Mg2CrSO8 (Amm2) by PET-OMat-S (machine-learned potential) -> volume 12 Å3/atom
WNb (Pm-3m) by MACE-MPA-0 (machine-learned potential) (remark: without LO-TO splitting) -> top zone-centre optical mode 212 cm⁻¹